Task: estimate the r2SCAN meta-GGA result for trigonal GaHf2Ni4Zn(10-10) surface (#164) (thickness t = 10.5 Å).
Answer: γ_surf 2.55 J m-2

Q: What does OFR2 give for a v_Si^{0} center (next to 1 Ge and 3 Si) in triclinic ordered Sn0.6Ge0.1Si0.3 (#1) (30-atom supercell, referenced to the pure elements) (remark: doubtful: it includes the strain energy of another functional's geometry)?
A: The E_f is 1.52 eV.